Computed values

GGA-PBEsol run on H diffusion along the Σ19 (116)[1-10] symmetric tilt grain boundary in bcc Mo (remark: the same calculation in r2SCAN missed its lab check) finished: Q ∥ [11̄0] (incl. any defect formation) = 0.16 eV, Q ∥ [331̄] (incl. any defect formation) = 1.17 eV, activation energy difference relative to bulk diffusion, along the easiest direction = 0.00 eV, activation energy in the easiest direction minus the bulk value, plus the segregation energy = -0.98 eV
ωB97X-D3(BJ) run on transition state of the gas-phase ligand exchange SiH2I2 + Al(N(CH3)2)3 → SiH2IN(CH3)2 + Al(N(CH3)2)2I, on the singlet potential energy surface finished: breaking Si–I bond length = 2.44 Å, MBO(Si–I) for the breaking bond = 1.05, breaking Al–N bond length = 1.82 Å, MBO(Al–N) for the breaking bond = 0.97, Si-N distance (forming bond) = 3.01 Å, Si–N Mayer bond order (forming bond) = 0.07
r2SCAN-D4/SMD//B3LYP-D4 run on Si(SiH₃)(OH)₂-H cluster (silicon model) with its Si-H bond oxidized by H₂O₂ and F⁻ in aqueous solution, 3 extra explicit H2O, preassociated etchant at 1 mol/L, multistep oxidation (remark: this method missed its lab check) finished: largest free energy barrier at 25 °C measured from the reactants or any preceding minimum = 84.6 kJ/mol, log10(k_Eyring/s⁻¹) per bond at 25 °C with 1 mol/L pre-associated etchant = -2.0
transition-state theory on r2SCAN+rVV10 run on organosilicate glass (SiCOH) with CH3/Si = 1 (Si₂₂C₂₂O₃₃H₆₆ model), reaction Si-CH3 + HBr → Si-Br + CH4 of one molecule with one Si-CH3 bond, for one 1.85 Å Si–C bond selected for low product energy, attacked Si coordinated by 2 O and 2 C, leaving C by 3 H and 1 Si, at 111°, 111° and 112° to the breaking bond (remark: not checked against measurements; the glass is a bond-switching model; no tunnelling or back reaction) finished: log10 of the pre-exponential factor in s⁻¹ at 25 °C, including the zero-point contribution = 11.1, log₁₀ k (k in s⁻¹, from the reactant complex, 400 °C) = 1.2, log10 of the rate in s⁻¹, normalized per bond, at the equilibrium gas loading for 1 bar and 400 °C = -3.1, log10 of the pre-exponential factor in s⁻¹ at 400 °C, including the zero-point contribution = 11.4, log₁₀ k (k in s⁻¹, from the reactant complex, 900 °C) = 5.6, log10 of the rate in s⁻¹, normalized per bond, at the equilibrium gas loading for 1 bar and 900 °C = 0.6